DFT results

## Si3GeN4SeO (P1, no. 1), P1 order with 38% unlike pairs
RPBE results
remark: doubtful: it includes the strain energy of another functional's geometry
energy difference ΔE with respect to the P1 arrangement having 46% dissimilar-atom pairs: 5.574 meV atom⁻¹